r2SCAN on r2SCAN+rVV10 geometries run on hydroxylated MgO(111) (13.1 bridging OH/nm²), surface Mg atom (bonded to 5 O; 1.1 Å below the adsorbate-free surface's top heavy atom; one of 3 alike) beside the adsorbed product of the step OH* + EtSH → SEt* + H2O, 1.09 nm⁻² coverage (remark: the product may have lower forms) finished: ground-state Bader charge of Mg = 1.66 e, Bader charge on core-ionised Mg, counting the hole's positive charge = 2.25 e, initial-state ΔBE(Mg 2p3/2) range across like atoms (max − min) = 0.14 eV
transition-state theory on rev-vdW-DF2//r2SCAN+rVV10 run on Si₀.₅Ge₀.₅(100)-(2×1) with one H per dimer atom, etch step (*Ge)(*GeH)(*Si)SiH + HF(g) → (*Ge)(*GeH)(*Si)SiF + H2(g) (HF replacing H), initial Si site coordination: 1 H at 1.49 Å + 1 Si at 2.36 Å + 2 Ge at 2.40/2.45 Å, A_cell = 1.22 nm² (remark: r2SCAN+rVV10 missed its lab check on barriers; one random arrangement of the alloy) finished: common logarithm of the reaction frequency per free site in s⁻¹ at 25 °C, gas supplied at 1 Torr = -13.2, common logarithm of the reaction frequency per free site in s⁻¹ at 250 °C, gas supplied at 1 Torr = -6.1, common logarithm of the reaction frequency per free site in s⁻¹ at 600 °C, gas supplied at 1 Torr = -2.2, log10 of the surface reaction rate constant in s⁻¹ at 25 °C, from the adsorbed state = -6.9, log10 of the surface reaction rate constant in s⁻¹ at 250 °C, from the adsorbed state = 1.2
r2SCAN meta-GGA run on amorphous InGaZnO_x (In/Ga/Zn molar ratio 2/1/1), Zn atom (bonded to 4 O; 2.76 Å from the defect) at an O vacancy (charge 0; the missing O was bonded to 1 Ga and 2 Zn; nearest metals Ga at 1.6 Å, Zn at 1.6 Å, Zn at 2.8 Å, Zn at 3.0 Å and Zn at 3.3 Å) (remark: not checked against measurements; a learned potential made the glass; with the core hole its sign may differ) finished: initial-state chemical shift of the Zn 1s binding energy from its mean in the defect-free film = -0.03 eV, initial-state ΔBE(Zn 1s) vs. the same atom without the defect = -0.04 eV
DD-PBE0 on HSE06 geometries run on monoclinic HfO2 (P21/c), S on O's site, charge -1, spin 1/2, on the O site with 3 Hf at a mean 2.08 Å, about C1 symmetry, nucleus: O with 3 Hf at 2.02 to 2.15 Å, 2.15 Å from the atom with the most spin finished: ¹⁷O isotropic hyperfine coupling constant = -2.55 MHz, ¹⁷O dipolar hyperfine coupling T (A∥ = a_iso + 2T) = -2.39 MHz, ¹⁷O quadrupole coupling constant = 1.61 MHz, local spin population from Voronoi analysis = 0.053 electrons